When Ca6Ir2Ge (I4/mcm) is calculated with r²SCAN, the largest local moment is 0.15 μB, the saturation magnetisation μ_0M_s is 0.05 T, the absolute DOS spin polarization at E_F is 3 % and the energy change from FM to the most stable non-FM ordering is 33 meV per magnetic atom.